First-principles data

Within r2SCAN meta-GGA, a Ga atom (bonded to 4 O; 3.85 Å from the defect) at an O vacancy holding two H (charge 0; as two H on metals; the missing O was bonded to 1 In, 2 Ga and 1 Zn; nearest metals Ga at 2.0 Å, Ga at 2.2 Å, In at 2.3 Å, Zn at 2.8 Å and Ga at 3.4 Å) in amorphous indium gallium zinc oxide with an atomic ratio of In:Ga:Zn = 2:3:1 (remark: such values missed their lab check; a learned potential made the glass) is found to have a quadrupole coupling C_Q of ⁷¹Ga of -15.4 MHz and a field-gradient asymmetry η of 0.74.